Computed values

[DFT-PBEsol] HfMoNi2Si8 (space group P2/m) (remark: doubtful: the cell and its end members may not have kept one structure): energy of mixing from HfNiSi4 and MoNiSi4 in the R-3m structure = 18.42 meV/atom